Computed values

formula  space group  functional  volume [Å³/atom]
Ba3OSe2  P-3m1  MACE-MPA-0 (machine-learned potential)  31.5